Q: What does transition-state theory on rev-vdW-DF2//r²SCAN+rVV10 give for the reaction N-SiH(NH2)(NMe2)* + NH3 → N-SiH(NH2)2* + HNMe2 (co-reactant's ligand exchange; following N-H* + SiH(NMe2)3 → N-SiH(NMe2)2* + HNMe2 and then N-SiH(NMe2)2* + NH3 → N-SiH(NH2)(NMe2)* + HNMe2; the grafted Si is bonded to one NH of the surface) on β-Si3N4(0001) with 6.0 NH2 and 6.0 NH per nm² (1.50 nm² cell) (remark: r2SCAN+rVV10 missed its lab check on barriers)?
A: The base-10 logarithm of the forward reaction rate constant (s⁻¹) from the adsorbed complex at 300 °C is -0.1 and the base-10 logarithm of the forward reaction rate constant (s⁻¹) from the adsorbed complex at 400 °C is 1.5.